Bi₂CdBa₂ in Cmc2₁; HSE12s; volume per atom: 40 Å³ per atom